Au8Al2Si in Immm by r²SCAN => calculated band gap with spin-orbit coupling 0.00 eV
ZrTaFeRu in P4mm by r²SCAN => mean Bader charge (Zr) 1.38 e, mean Bader charge (Ta) 1.01 e, mean Bader charge (Fe) -0.97 e, mean Bader charge (Ru) -1.43 e
C11H15NO2 in P2_1 by r²SCAN + SOC => valence spin splitting 0.00 meV, conduction spin splitting 0.00 meV
Ga1 Ni3 Si4 Y2 in P-4m2 by r²SCAN => mean Bader basin volume (Y) 14.4 Å³, mean Bader basin volume (Ni) 15.0 Å³, mean Bader basin volume (Ga) 15.0 Å³, mean Bader basin volume (Si) 15.8 Å³
Cd2 O1 S1 in P3m1 by r²SCAN => elastic constant (C11) 98.3 GPa, elastic constant (C12) 61.7 GPa, elastic constant (C13) 59.5 GPa, elastic constant (C33) 119 GPa, elastic constant (C44) 9.8 GPa, elastic constant (C14) -3.8 GPa
Ba1 Cu1 P1 in Cmcm by HSE06 => calculated band gap 0.39 eV
Cl5 Fe1 I1 in C2/c by r²SCAN+U+rVV10 => net moment 0.57 μB/atom
Cu6 Si2 Sr1 in P4/mmm by r²SCAN => shear modulus 55.5 GPa, Young's modulus 142 GPa, Poisson ratio 0.28, density 6.58 g/cm³, hydrostatic bulk modulus 106 GPa, universal anisotropy index 1.3